Q: What does band alignment in G0W0 (on r2SCAN's bands) give for the (10-14) surface of CsScSe2 (space group R-3m)?
A: The E_vac − E_VBM at the G0W0 level is 5.12 eV and the depth of the G0W0 conduction band minimum below the vacuum level at the most stable surface is 2.27 eV.

Task: estimate the band alignment in G0W0 (on r2SCAN's bands) result for the (001) surface of Ga4O5F2 (space group C2/m).
Answer: E_vac − E_VBM at the G0W0 level 11.78 eV and depth of the G0W0 conduction band minimum below the vacuum level at the most stable surface 6.56 eV

Q: What does band alignment in G0W0 (on r2SCAN's bands) give for Na3CaBiO5(151) surface (space group C2/m) (against: water)?
A: The E_vac − E_VBM at the G0W0 level is 6.58 eV, the electron affinity χ at the G_0W_0 level is 2.93 eV, the G₀W₀ band-edge margin for HER at pH 7 is 1.10 eV, the E(O2/H2O) − E_VBM (G0W0, pH 7) is 1.32 eV and the G₀W₀ minimum band-edge margin for overall water splitting at neutral pH on the lowest-energy surface is 1.10 eV.

Q: What does band alignment in G0W0 (on r2SCAN's bands) give for V2W2O11(001) surface (space group C2/m)?
A: The E_vac − E_VBM at the G0W0 level is 8.97 eV and the depth of the G0W0 conduction band minimum below the vacuum level at the most stable surface is 6.63 eV.

Q: What does band alignment in G0W0 (on r2SCAN's bands) give for Ta2WMo2O14(001) surface (space group P-1)?
A: The E_vac − E_VBM at the G0W0 level is 9.76 eV and the depth of the G0W0 conduction band minimum below the vacuum level at the most stable surface is 6.12 eV.

Task: estimate the band alignment in G0W0 (on r2SCAN's bands) result for Bi2MgO4(0001) surface (space group R-3m).
Answer: E_vac − E_VBM at the G0W0 level 7.55 eV and depth of the G0W0 conduction band minimum below the vacuum level at the most stable surface 5.21 eV

Task: estimate the band alignment in G0W0 (on r2SCAN's bands) result for KMgAs(001) surface (space group P4/nmm).
Answer: E_vac − E_VBM at the G0W0 level 2.99 eV and electron affinity χ at the G_0W_0 level 0.48 eV

Task: estimate the band alignment in G0W0 (on r2SCAN's bands) result for the (11-1) surface of GaAsO4 (space group P21/c).
Answer: E_vac − E_VBM at the G0W0 level 9.63 eV and depth of the G0W0 conduction band minimum below the vacuum level at the most stable surface 5.82 eV

Q: What does band alignment in G0W0 (on r2SCAN's bands) give for the (11-1) surface of GaSbO4 (space group P21/c)?
A: The E_vac − E_VBM at the G0W0 level is 9.63 eV and the depth of the G0W0 conduction band minimum below the vacuum level at the most stable surface is 5.89 eV.

Q: What does band alignment in G0W0 (on r2SCAN's bands) give for BeP2(11-1) surface (space group C2/c)?
A: The E_vac − E_VBM at the G0W0 level is 5.86 eV and the depth of the G0W0 conduction band minimum below the vacuum level at the most stable surface is 4.08 eV.

Q: What does band alignment in G0W0 (on r2SCAN's bands) give for PbSn(PO4)2(010) surface (space group P21/c)?
A: The E_vac − E_VBM at the G0W0 level is 9.92 eV and the depth of the G0W0 conduction band minimum below the vacuum level at the most stable surface is 2.98 eV.

Task: estimate the band alignment in G0W0 (on r2SCAN's bands) result for the (010) surface of CsLi4AlAs2S (space group Ibam).
Answer: E_vac − E_VBM at the G0W0 level 2.02 eV and depth of the G0W0 conduction band minimum below the vacuum level at the most stable surface -0.80 eV

Task: estimate the band alignment in G0W0 (on r2SCAN's bands) result for Ba3AlO3NH2(101) surface (space group Cmce).
Answer: E_vac − E_VBM at the G0W0 level 3.86 eV and electron affinity χ at the G_0W_0 level -1.31 eV

Task: estimate the band alignment in G0W0 (on r2SCAN's bands) result for Cs2MgBeAs2(010) surface (space group Ibam).
Answer: E_vac − E_VBM at the G0W0 level 2.03 eV and depth of the G0W0 conduction band minimum below the vacuum level at the most stable surface 0.07 eV

Q: What does band alignment in G0W0 (on r2SCAN's bands) give for the (131) surface of Na3Pr2YO6 (space group C2/m) (remark: 4f levels left out)?
A: The E_vac − E_VBM at the G0W0 level is 6.05 eV, the electron affinity χ at the G_0W_0 level is -0.41 eV, the G0W0 valence band offset Ev(Si) − Ev(material) for the most stable surface is 0.12 eV, the minimum band offset relative to Si (G0W0) is 0.12 eV and the G0W0 electron injection barrier from Si at the most stable facet is 5.03 eV.

Q: What does band alignment in G0W0 (on r2SCAN's bands) give for the (010) surface of TlHo3(AsO4)4 (space group Pmmn) (remark: 4f levels left out)?
A: The E_vac − E_VBM at the G0W0 level is 9.74 eV and the depth of the G0W0 conduction band minimum below the vacuum level at the most stable surface is 4.82 eV.